r²SCAN ΔSCF on r²SCAN+rVV10 geometries predicts that an F atom (bonded to Si, and to Ga of the surface; F-Si 1.92 Å, F-surface Ga 1.92 Å) of intact adsorbed SiF4 on clean (10-10) surface of GaN (coverage 1.01 per nm²) (remark: its lab check passed, but had no case like this; partly dissociated, with a bond stretched by over 18%) has a F 1s core ionization energy (relative to the vacuum level of the surface with no adsorbate, calibrated using one experimental peak) of 690.61 eV.

r²SCAN ΔSCF on r²SCAN+rVV10 geometries predicts that an F atom (bonded to C; one of 3 alike) of intact adsorbed CF4 on ZrO2(-111) (monoclinic, clean surface) (coverage 0.75 per nm²) (remark: its lab check passed, but had no case like this) has a F 1s core ionization energy (relative to the vacuum level of the surface with no adsorbate, calibrated using one experimental peak) of 695.13 eV.

PBEsol ΔSCF on r²SCAN+rVV10 geometries gives an F atom (bonded to Mo, and to Mg of the surface; one of 4 alike) of intact adsorbed MoF6 on clean (100) surface of MgO (coverage 0.71 per nm²) (remark: its lab check passed, but had no case like this; a bond of the surface opens; less sure, as electrons probably drifted into a level that the hole pulls down) a F 1s core ionization energy (relative to the vacuum level of the surface with no adsorbate, calibrated using one experimental peak) of 689.87 eV.

RPBE ΔSCF on r²SCAN+rVV10 geometries gives an F atom (bonded to C, and to W of the surface; one of 3 alike) of intact adsorbed hexafluorobutadiene on bare W(110) slab (coverage 0.88 per nm²) (remark: its lab check passed, but had no case like this; at best metastable, as a reacted form is lower) an E_B(F 1s) (E_F = 0, calibrated to one experimental line) of 685.46 eV.

r²SCAN ΔSCF on r²SCAN+rVV10 geometries predicts that a surface F atom (bonded to Si, and to Al of the adsorbate; 0.1 Å above the adsorbate-free surface's top heavy atom) beside reacted AlEt3 (split into C4H10AlF (with F from the slab, on F) and C2H5 (on Si)) on Si(100)-(2×1), with one F on each dimer atom (coverage 0.85 per nm²) (remark: its lab check passed, but had no case like this; other products may be lower) has a F 1s core ionization energy (relative to the vacuum level of the surface with no adsorbate, calibrated using one experimental peak) of 692.91 eV.

PBEsol ΔSCF on r²SCAN+rVV10 geometries predicts that an F atom (bonded to Ta, and to Al of the surface; one of 3 alike) of intact adsorbed TaF5 on pristine α-Al2O3(0001) (coverage 0.73 per nm²) (remark: its lab check passed, but had no case like this) has a F 1s core ionization energy (relative to the vacuum level of the surface with no adsorbate, calibrated using one experimental peak) of 691.34 eV.

HSE06 ΔSCF on r²SCAN+rVV10 geometries gives an F atom (in F4W; bonded to W; F-W 1.85 Å) of the adsorbed product of the step WF5* → WF4* + F* (earlier: WF6 dissociates at its bond to F) on HfO2(-111) (monoclinic, clean surface) (coverage 0.76 per nm²) (remark: its lab check passed, but had no case like this; the product may have lower forms; less sure, as electrons probably drifted into a level that the hole pulls down) a F 1s core ionization energy (relative to the vacuum level of the surface with no adsorbate, calibrated using one experimental peak) of 690.67 eV.

HSE06 ΔSCF on r²SCAN+rVV10 geometries predicts that an F atom (bonded to Si, and to Si of the surface; one of 2 alike) of intact adsorbed SiF4 on bare β-Si3N4(0001) (coverage 0.67 per nm²) (remark: its lab check passed, but had no case like this; the surface is metastable, as it has a lower form; partly dissociated, with a bond stretched by over 18%; at best metastable, as a reacted form is lower) has a F 1s core ionization energy (relative to the vacuum level of the surface with no adsorbate, calibrated using one experimental peak) of 693.49 eV.